Calculations on GaScO3 (gallium scandium oxide) (C2/m, #12) with PBE yield a volume of 12 Å³ per atom.